Simulation summary

Q: What does DFT-PBEsol give for a sheet of SnGeSe2 (+2.4% biaxial strain in its plane)?
A: The hole mass (harmonic mean over directions) is 0.339 m_e.

Task: estimate the DFT-PBEsol result for GeSi9 (space group R3m) (-1.5% biaxial strain in the (0001) plane) (remark: doubtful: the gap is so narrow that the bands may be inverted).
Answer: hole mass (harmonic mean over directions) 0.213 m_e